Compound & Case & Functional & Remark & Result \\
\hline
a-InGaZnO$_{4}$ (low density, 5.53 g/cc) & In atom (bonded to 5 O at 2.03 to 2.22 Å), quenched sample no. 1, free of defects & r2SCAN meta-GGA & such values missed their lab check, which had only other elements; a learned potential made the glass & C_Q (e²qQ/h) of ¹¹⁵In 228 MHz; asymmetry parameter η of the electric field gradient tensor 0.85 \\
amorphous SiO2 with 4.1 OH per nm² & 1,2-ethanedithiol adsorbed, 1.45 nm² cell & transition-state theory on optB88-vdW//r2SCAN+rVV10 & not checked against measurements; one patch of a glass that a learned potential made; the slab has a lower form & k$_{B}$ T² d ln k$_{des}$/dT for molecular desorption at 250 °C 0.97 eV; log10 of the molecular desorption rate constant in s⁻¹ at 150 °C 5.0; log10 of the molecular desorption rate constant in s⁻¹ at 250 °C 7.2; log10 of the molecular desorption rate constant in s⁻¹ at 350 °C 8.7; log10 of the molecular desorption rate constant in s⁻¹ at 450 °C 9.7 \\